Computed values

Crystal, Space group, Case, Theory, Remark, Result
HfZrV10, C2/m, +0.8% biaxial strain in the (001) plane, HSE06 hybrid DFT, -, calculated E_gap 0.00 eV
CdMgSc8Zr2, I4/mmm, "+1.6% biaxial strain in (110), no Poisson relaxation", HISS, -, calculated E_gap 0.00 eV
Si3C, C2/m, +0.75% biaxial strain in the (001) plane, PET-OMat-S (machine-learned potential), without LO-TO splitting, highest optical phonon frequency at Γ 653 1/cm
CaN2Sn, I-42d, -, PET-OMAD-S (machine-learned potential), -, formation energy per atom -0.53 eV/atom
K2ZrWO6, Fm-3m, -, PET-MAD-S 1.6 (machine-learned potential), -, incompressibility 165 GPa
CuHfTi, P4/mmm, -, PET-OMat-S (machine-learned potential), -, Voigt–Reuss–Hill shear modulus 51.05 GPa; Hill Young's modulus EH 133.5 GPa; elastic stiffness c11 183.5 GPa; elastic stiffness c12 64.91 GPa; elastic stiffness c13 98.21 GPa; elastic stiffness c33 150.5 GPa
Co2N, Pnnm, sheared by +1.8% between the [001] and [100] axes, r2SCAN+rVV10, -, electronic DOS in a window of about ±0.2 eV centered on the Fermi energy 0.784 states/eV per atom; strain energy 1.076 meV atom⁻¹; shear stress component 2.172 GPa
CaGa4, I4/mmm, -, vdW-DF, -, electronic DOS in a window of about ±0.2 eV centered on the Fermi energy 0.227 states/eV per atom